Calculated properties

When the decomposition of surface-bound CH3CH2CH2CH3 to surface-bound CH3CH2CH2CH2 and hydrogen adatom on Rh(211) is calculated with optB88-vdW//rev-vdW-DF2 (remark: the same calculation in rev-vdW-DF2 missed its lab check), the activation barrier relative to the adsorbed reactant is 0.63 eV and the transition-state energy relative to the gas-phase reactant is -0.13 eV. When the reaction SiH2OH* → SiHOH* + H* on Ru(10-11) is calculated with r2SCAN+rVV10//rev-vdW-DF2 (remark: the same calculation in rev-vdW-DF2 missed its lab check; the barrier may be far too high, as the path may not begin at the reactant's lowest pose), the activation barrier relative to the adsorbed reactant is 0.50 eV. We ran RPBE//rev-vdW-DF2 on CH3CH* dissociation to CH3C* + H* on the CoSi2(110) surface exposing both Co and Si (remark: a much lower path may exist) and found that its activation barrier relative to the adsorbed reactant is 1.27 eV. We ran RPBE//rev-vdW-DF2 on the reaction ScBr* → Sc* + Br* on Al/Sc-terminated Al3Sc(111) precovered with 13.8 Al per nm² (in-plane cell area 1.16 nm²) and found that its activation barrier relative to the adsorbed reactant is 1.53 eV, its activation energy of the reverse reaction from the separately adsorbed products is 0.06 eV and its ΔEa,app (covered − clean), with gas-phase reference states is 0.66 eV. When CH2NH_ads → CH2N_ads + H_ads on silicon-terminated TiSi2(111) with the C54 structure is calculated with r2SCAN+rVV10//rev-vdW-DF2 (remark: the same calculation in rev-vdW-DF2 missed its lab check), the activation barrier relative to the adsorbed reactant is 1.39 eV and the transition-state energy relative to the gas-phase reactant is -0.56 eV. When the reaction star-C4* → CCC* + C* on Al/Co-terminated CoAl(110) (star-C4: three bare carbon atoms around a fourth) is calculated with optB88-vdW//rev-vdW-DF2 (remark: the same calculation in rev-vdW-DF2 missed its lab check; the program warned about an electronic state), the activation barrier relative to the adsorbed reactant is 0.58 eV. When the reaction MoCp(CO)2(NO)* → MoCp(CO)(NO)* + CO* on Mo(111) is calculated with optB88-vdW//rev-vdW-DF2 (remark: the same calculation in rev-vdW-DF2 missed its lab check; it probably has a faster way to split), the activation barrier relative to the adsorbed reactant is 0.12 eV and the transition-state energy relative to the gas-phase reactant is -5.20 eV. When the reaction Ta((CH3)3CN)(N(CH3)2)2(NH3)* → Ta((CH3)3CN)(N(CH3)2)2(NH2)* + H* on N-terminated ε-TaN(10-11) is calculated with rev-vdW-DF2 (remark: this method missed its lab check), the activation barrier relative to the adsorbed reactant is 0.79 eV. We ran r2SCAN+rVV10//rev-vdW-DF2 on loss of one H atom from adsorbed CH2CHCHCH2 to the surface, forming CH2CHCHCH* and H*, on Si-terminated MoSi2(112) in the tetragonal phase (remark: the same calculation in rev-vdW-DF2 missed its lab check) and found that its activation barrier relative to the adsorbed reactant is 1.59 eV and its transition-state energy relative to the gas-phase reactant is -0.89 eV. We ran r2SCAN+rVV10//rev-vdW-DF2 on the cyclo[CCCH2CCCHCHCH](a) → CH2CCCHCHCHCC(a) step on an IrAl(110) slab with mixed Al–Ir termination (remark: the same calculation in rev-vdW-DF2 missed its lab check; the barrier may be too low, as DFT didn't follow the whole path) and found that its activation barrier relative to the adsorbed reactant is 1.15 eV. We ran rev-vdW-DF2 on the reaction Cu(hfac)2* → Cu(CF3C(O)CC(CF3)O)(hfac)* + H* on Al-terminated θ-CuAl2(001) (hfac: hexafluoroacetylacetonate) (remark: this method missed its lab check; the surface itself rearranges; it probably has a faster way to split) and found that its activation barrier relative to the adsorbed reactant is 2.24 eV and its transition-state energy relative to the gas-phase reactant is -3.92 eV. We ran optB88-vdW//rev-vdW-DF2 on CH3CCHCCH* → CH3CCH* + CHC* on Si-terminated NiSi2(111) (remark: the same calculation in rev-vdW-DF2 missed its lab check) and found that its activation barrier relative to the adsorbed reactant is 1.89 eV.